First-principles data

DFT (PBE) gives AgCuCd2 in P4/mmm an electronic DOS in a window of about ±0.2 eV centered on the Fermi energy of 0.277 states/eV per atom and an avg. Fermi velocity v<sub>F</sub> of 11.88 10⁵ m/s.

PBE+D3 gives GaBNSb in P-6m2 (remark: doubtful) an electronic DOS in a window of about ±0.2 eV centered on the Fermi energy of 0.026 states/eV per atom.

vdW-DF-cx gives rock-salt LaP in Fm-3m (remark: doubtful) an electronic DOS in a window of about ±0.2 eV centered on the Fermi energy of 0.087 states/eV per atom.

DFT (PBE) gives AuSn<sub>2</sub> in Fm-3m, #225 an electronic DOS in a window of about ±0.2 eV centered on the Fermi energy of 0.576 states/eV per atom.